Simulation summary

Task: estimate the r2SCAN meta-GGA result for LiGaGeO4 in R-3, rhombohedral.
Answer: second-order elastic constant C15 3.2 GPa

Q: What does r2SCAN meta-GGA give for GdCo2Si2 in I4/mmm, tetragonal?
A: The second-order elastic constant C11 is 274 GPa, the second-order elastic constant C12 is 101 GPa, the second-order elastic constant C13 is 95.4 GPa, the second-order elastic constant C33 is 233 GPa, the second-order elastic constant C44 is 125 GPa and the second-order elastic constant C66 is 130 GPa.

Task: estimate the r2SCAN meta-GGA result for IrAgZn2 in P4/mmm, tetragonal.
Answer: second-order elastic constant C11 214 GPa, second-order elastic constant C12 106 GPa, second-order elastic constant C13 132 GPa, second-order elastic constant C33 143 GPa, second-order elastic constant C44 78.9 GPa and second-order elastic constant C66 89.7 GPa

Task: estimate the r2SCAN meta-GGA result for La3Ir2Pt2Si4 in Immm, orthorhombic.
Answer: second-order elastic constant C44 63.7 GPa, second-order elastic constant C55 59.9 GPa and second-order elastic constant C66 76.7 GPa

Task: estimate the r2SCAN meta-GGA result for Ca3AgZn in P21/m, monoclinic.
Answer: second-order elastic constant C44 17.0 GPa, second-order elastic constant C55 12.7 GPa, second-order elastic constant C66 21.1 GPa, second-order elastic constant C15 -0.2 GPa, second-order elastic constant C25 4.3 GPa and second-order elastic constant C35 -4.2 GPa

Task: estimate the r2SCAN meta-GGA result for Ni7As2Te in I4/mmm.
Answer: second-order elastic constant C11 250 GPa, second-order elastic constant C12 112 GPa, second-order elastic constant C13 144 GPa, second-order elastic constant C33 214 GPa, second-order elastic constant C44 68.3 GPa and second-order elastic constant C66 -1.2 GPa

Task: estimate the r²SCAN+rVV10 result for In3Se4 in C2/m, monoclinic.
Answer: second-order elastic constant C11 75.2 GPa, second-order elastic constant C12 31.2 GPa, second-order elastic constant C13 34.0 GPa, second-order elastic constant C22 91.7 GPa, second-order elastic constant C23 29.3 GPa and second-order elastic constant C33 83.2 GPa

Q: What does r2SCAN meta-GGA give for MoCoIr2 in Amm2?
A: The second-order elastic constant C11 is 551 GPa, the second-order elastic constant C12 is 194 GPa, the second-order elastic constant C13 is 173 GPa, the second-order elastic constant C22 is 542 GPa, the second-order elastic constant C23 is 198 GPa and the second-order elastic constant C33 is 540 GPa.

Q: What does r2SCAN meta-GGA give for SrGa2Sn4 in Cmmm (remark: elastically unstable)?
A: The second-order elastic constant C11 is 61.6 GPa, the second-order elastic constant C12 is 20.1 GPa, the second-order elastic constant C13 is 40.4 GPa, the second-order elastic constant C22 is 30.4 GPa, the second-order elastic constant C23 is 21.6 GPa and the second-order elastic constant C33 is 62.0 GPa.

Task: estimate the r2SCAN meta-GGA result for YVSi in P4/nmm, tetragonal.
Answer: second-order elastic constant C11 152 GPa, second-order elastic constant C12 108 GPa, second-order elastic constant C13 60.2 GPa, second-order elastic constant C33 158 GPa, second-order elastic constant C44 77.9 GPa and second-order elastic constant C66 105 GPa

Task: estimate the r2SCAN meta-GGA result for Nb2FeSi3 in P63/mmc.
Answer: second-order elastic constant C11 393 GPa, second-order elastic constant C12 144 GPa, second-order elastic constant C13 123 GPa, second-order elastic constant C33 518 GPa and second-order elastic constant C44 148 GPa

Task: estimate the r2SCAN meta-GGA result for BaAlSi5O2N7 in P1, triclinic.
Answer: second-order elastic constant C24 21.3 GPa, second-order elastic constant C25 1.0 GPa, second-order elastic constant C26 -3.3 GPa, second-order elastic constant C34 25.7 GPa, second-order elastic constant C35 -5.9 GPa and second-order elastic constant C36 -3.9 GPa

Q: What does r2SCAN meta-GGA give for LaMgSn2 in I-42m, tetragonal?
A: The second-order elastic constant C11 is 105 GPa, the second-order elastic constant C12 is 32.6 GPa, the second-order elastic constant C13 is 35.4 GPa, the second-order elastic constant C33 is 100 GPa, the second-order elastic constant C44 is 44.3 GPa and the second-order elastic constant C66 is 31.5 GPa.

Q: What does r2SCAN meta-GGA give for RbHIF7 in P-1?
A: The second-order elastic constant C24 is 0.4 GPa, the second-order elastic constant C25 is 1.4 GPa, the second-order elastic constant C26 is 0.2 GPa, the second-order elastic constant C34 is 0.7 GPa, the second-order elastic constant C35 is 0.9 GPa and the second-order elastic constant C36 is -0.5 GPa.

Task: estimate the r²SCAN+U result for Mn5Sb(PO4)6 in P1, triclinic.
Answer: second-order elastic constant C45 4.1 GPa, second-order elastic constant C46 -1.2 GPa and second-order elastic constant C56 -5.1 GPa

Q: What does r2SCAN meta-GGA give for Cu2SiTe2Se in Cmc21?
A: The second-order elastic constant C44 is 20.0 GPa, the second-order elastic constant C55 is 25.0 GPa and the second-order elastic constant C66 is 29.9 GPa.

Q: What does r2SCAN meta-GGA give for LaRhPdSn2 in P21/m, monoclinic?
A: The second-order elastic constant C11 is 158 GPa, the second-order elastic constant C12 is 73.7 GPa, the second-order elastic constant C13 is 102 GPa, the second-order elastic constant C22 is 147 GPa, the second-order elastic constant C23 is 98.1 GPa and the second-order elastic constant C33 is 139 GPa.

Q: What does r²SCAN+U give for Y2VO5 in C2/c, monoclinic?
A: The second-order elastic constant C11 is 194 GPa, the second-order elastic constant C12 is 73.7 GPa, the second-order elastic constant C13 is 77.6 GPa, the second-order elastic constant C22 is 162 GPa, the second-order elastic constant C23 is 21.5 GPa and the second-order elastic constant C33 is 186 GPa.

Task: estimate the r2SCAN meta-GGA result for Nb2CrRu in P4/mmm, tetragonal.
Answer: second-order elastic constant C11 428 GPa, second-order elastic constant C12 140 GPa, second-order elastic constant C13 140 GPa, second-order elastic constant C33 437 GPa, second-order elastic constant C44 68.1 GPa and second-order elastic constant C66 72.6 GPa

Q: What does r2SCAN meta-GGA give for Nb5Ge3C in P63/mcm, hexagonal?
A: The second-order elastic constant C11 is 373 GPa, the second-order elastic constant C12 is 130 GPa, the second-order elastic constant C13 is 109 GPa, the second-order elastic constant C33 is 315 GPa and the second-order elastic constant C44 is 103 GPa.

Q: What does r²SCAN+U give for CaY2MoO6 in P1, triclinic?
A: The second-order elastic constant C11 is 254 GPa, the second-order elastic constant C12 is 132 GPa, the second-order elastic constant C13 is 90.0 GPa, the second-order elastic constant C22 is 247 GPa, the second-order elastic constant C23 is 96.7 GPa and the second-order elastic constant C33 is 166 GPa.

Q: What does r2SCAN meta-GGA give for V2CrNi in P4/mmm?
A: The second-order elastic constant C11 is 271 GPa, the second-order elastic constant C12 is 116 GPa, the second-order elastic constant C13 is 103 GPa, the second-order elastic constant C33 is 286 GPa, the second-order elastic constant C44 is 69.2 GPa and the second-order elastic constant C66 is 78.0 GPa.

Task: estimate the r²SCAN+rVV10 result for Sr5BiP2 in I4/mcm, tetragonal.
Answer: second-order elastic constant C11 75.2 GPa, second-order elastic constant C12 22.9 GPa, second-order elastic constant C13 17.9 GPa, second-order elastic constant C33 63.4 GPa, second-order elastic constant C44 26.0 GPa and second-order elastic constant C66 34.3 GPa

Q: What does r2SCAN meta-GGA give for Mg3Au4Al4 in Immm?
A: The second-order elastic constant C11 is 118 GPa, the second-order elastic constant C12 is 78.7 GPa, the second-order elastic constant C13 is 85.1 GPa, the second-order elastic constant C22 is 147 GPa, the second-order elastic constant C23 is 69.6 GPa and the second-order elastic constant C33 is 127 GPa.